compound  symmetry  case  method  remark  result
AlGeTe  R-3m, #166  -  r²SCAN+rVV10  -  atomic volume 28.1 Å³ per atom
TaSiAs(100) surface  P4/nmm, #129  -  DFT-r2SCAN  on (100), with the saddle 0.42 eV below the gas  kinetic barrier to dissociative adsorption of H2 gas with the r2SCAN meta-GGA 0 eV
zinc-blende BeS  F-43m, #216  -  r²SCAN+rVV10  no self-trapped carrier was found  self-trapping energy of the hole polaron 0.00 eV
magnesium manganese titanium sulfide MgMnTiS4  Imma, #74  -  DFT-r2SCAN  the magnetic order is undecided  maximum local magnetic moment 4.16 Bohr magnetons; volume magnetization μ0M 0.42 T; spin polarization ratio at the Fermi energy (absolute value) 100 %; energy by which FM order is favored over the best competing order 2 meV per magnetic atom
neodymium cobalt boride NdCo12B6  R-3m, #166  -  DFT-r2SCAN  -  atomic volume 9.9 Å³ per atom
BaSeO3  P21/m  (001) surface  r²SCAN+rVV10  about 0.3 eV more on a face of like energy  electron affinity χ from a semilocal functional 1.57 eV; IE (semilocal DFT) 5.73 eV
Cu-Hf-Sn compound Cu2HfSn  Fm-3m, #225  -  DFT-r2SCAN  -  atomic volume 16.1 Å³ per atom
CaCu2Sn2  P4/nmm  -  DFT-r2SCAN  -  atomic volume 21.0 Å³ per atom
lutetium titanium oxide Lu2TiO5  Ama2, #40  -  DFT-r2SCAN  -  E_f -3.63 eV per atom
Zr3SnN2  P63/mmc  -  DFT-r2SCAN  -  atomic volume 15.4 Å³ per atom
Mg3ZnSe4  P-43m  -  DFT-r2SCAN  -  shear modulus 20 GPa; Young's modulus of elasticity 53 GPa
Ba-Pt compound BaPt5  P6/mmm, #191  (10-10) face  DFT-r2SCAN  on (10−10), next to Ba and Pt  energy barrier for N2 dissociation from the molecularly adsorbed state (r²SCAN) 4.05 eV; kinetic barrier to dissociative adsorption of N2 gas with the r2SCAN meta-GGA 3.06 eV; r2SCAN final-state (FS) energy of N2 split into neighbouring adsorbates 2.02 eV; transition-state energy ETS for dissociative adsorption of N2 (r²SCAN) 3.063 eV
LiNbO3-type TiMgO3  -  -  r²SCAN+U (on a learned potential's structures, which DFT didn't relax again where its forces were small, with any size correction from that potential's own relaxations)  -  migration energy Em of Cu_i along the easiest route 0.666 eV
V3SiC2  P63/mmc  interstitial Cu  DFT-r2SCAN  -  binding energy (BE) of one additional Cu atom -1.68 eV; excess volume of the cell with one added Cu atom over the pristine cell 11.6 Å^3; total magnetic moment of the cell with one extra Cu atom relative to the pristine cell 0.00 Bohr magnetons
Cu2HfGa  P63/mmc  (10-16) surface  DFT-r2SCAN  -  E_surf 2.06 J m-2
magnesium tantalum nitride MgTa2N3  P6_3/mcm, #193  -  DFT-r2SCAN  -  mass per unit volume 11.60 g/cm^3; formation energy with respect to competing phases -64 meV per atom; E_coh 6.74 eV per atom
Y5AsTe4  R-3m  (10-17) surface  r²SCAN+rVV10  -  E_surf 0.80 J m-2
scheelite-type WBaO4  -  -  DFT-HSE06  -  calculated electronic band gap 6.34 eV
Mg16Co15InGe16  I-42m  -  DFT-r2SCAN  the magnetic order is undecided  maximum local magnetic moment 1.08 Bohr magnetons; volume magnetization μ0M 0.00 T; spin polarization ratio at the Fermi energy (absolute value) 0.00 %
Sr-Cd-Sn compound SrCd4Sn2  Cmmm, #65  (041) face  RPBE  relaxed again to a volume 9% larger than its try's  DFT-RPBE adsorption energy E_ads of C 4.07 eV
yttrium vanadium oxide YV3O9  C2/c, #15  -  DFT-r2SCAN  -  bulk modulus B 28 GPa
MgSb4O8(100) surface  P1, #1  -  DFT-r2SCAN  -  E_surf 0.33 J m-2
lutetium copper cobalt oxide Lu24Cu7CoO48  P-1, #2  -  r²SCAN+U  -  mass per unit volume 9.30 g/cm^3; formation energy with respect to competing phases 38 meV per atom
CuSi2Sb3(101) surface  Cc, #9  -  DFT-r2SCAN  -  E_surf 0.59 J m-2
Pb3(BO3)2  C2/m  -  DFT-HSE06  -  calculated Eg (direct) 3.90 eV
Bi2(SeO3)2(SeO4)  C2/c  -  DFT-HSE06  -  E_f -0.91 eV per atom
Zn2GeO4  R-3, #148  -  DFT-r2SCAN  -  E_f -1.75 eV per atom
Sc11Co4In9  Cmmm  -  r²SCAN+rVV10  -  shear modulus 48 GPa; Young's modulus of elasticity 122 GPa
lanthanum yttrium scandium oxide La3YSc4O12  Pm, #6  -  DFT-r2SCAN  -  bulk modulus B 170 GPa
Zn16CuTl15Li16S32  P1, #1  spin polarization neglected  r²SCANh  -  mass per unit volume 5.28 g/cm^3
Ta-Ni compound TaNi3  Pmmn, #59  -  r²SCAN+rVV10  -  mass per unit volume 12.48 g/cm^3; formation energy with respect to competing phases -70 meV per atom; E_coh 6.11 eV per atom; electronic density of states at the Fermi level N(EF) 0.59 per eV per atom
ordered ZnTe0.875S0.125  F-43m, #216  -  DFT-r2SCAN  -  shear modulus 26 GPa; Young's modulus of elasticity 67 GPa